When ordered Ge0.375Sn0.5Si0.125 [Cm] is calculated with PW91 (remark: doubtful: it includes the strain energy of another functional's geometry), the alloy formation enthalpy from the Cm parent compounds Ge3Si5 and Ge3Sn5 is 33.53 meV per atom.